DFT results

non-crystalline Si2N2O with functional groups at areal densities of 1.7 nm⁻² (NH2), 3.4 nm⁻² (OH) and 3.4 nm⁻² (NH), etch step (*NH)(*O)SiF2 + HF(g) + H2O(g) → (*NH)SiF3 + *OH + H2O(g) (HF breaking the Si-O back bond, with H2O as the proton's relay; once the site has reacted with 1 HF), the Si atom with initial neighbours F 1.58 Å, F 1.60 Å, O 1.62 Å, N 1.68 Å, cleaving its 1.62 Å bond, 1.18 nm² slab cell; r2SCAN+rVV10 (remark: one patch of a glass that a learned potential made; one site of one small amorphous model; the surface is metastable, as it has a lower form); ZPE contribution to E_coads of both molecules before reaction: 0.13 eV
hydroxylated low-quartz SiO2(0001) with 9.7 geminal Si-OH per nm², etch step (*O)2Si(OH)2 + HF(g) + NH3(g) → (*O)SiF(OH)2 + *OH + NH3(g) (HF breaking the Si-O back bond, with NH3 as the proton's relay), cell area 1.44 nm²; r2SCAN+rVV10 (remark: a proton is already shared or passed in the adsorbed state); zero-point correction to the joint adsorption energy of both molecules before they react: 0.22 eV